{"compound": "ordered AgGa0.5Al0.5Se2", "space_group": "#82", "method": "r²SCAN + spin-orbit coupling", "intrinsic a-axis conductivity normalised by the relaxation time τ at 900 K [×10¹⁸ per Ω m s]": 0.0021, "intrinsic σ/τ along c at 900 K [×10¹⁸ per Ω m s]": 0.0022}